DFT results

Crystal  Space group  Functional  Result
La₄MgAg₃  #47  r2SCAN  E_form -0.21 eV per atom
Mg2AuGe  Pmmn  r2SCAN  width of the hyperbolic region 0.00 eV; mean interband ε″ (800–2500 nm) 64
Ba₃Sr₂CaTe₆  #12  r²SCAN+rVV10  E_above_hull 17 meV atom⁻¹; atomization energy per atom 4.36 eV per atom; mass density 4.92 g/cc; DFT+SOC formation energy -2.034 eV per atom
Ce₂PdS₄  #43  r2SCAN  maximum integrated spin magnetization within an atomic sphere 0.18 μB; mean spin-splitting energy over the uppermost 1 eV of the occupied bands 0.006 eV; average spin splitting in the lowest 1 eV of unoccupied states 0.008 eV; stabilization energy of the best altermagnetic state over the best competing magnetic state 0.0 meV per magnetic atom